Crystal & Symmetry & Method & Remark & ΔE_mix vs. P2/m PdGeS4 and P2/m PtGeS4 [meV per atom] \\
\hline
PdPtGe2S8 & C2/m & AM05 & doubtful: it includes the strain energy of another functional's geometry & 0.023 \\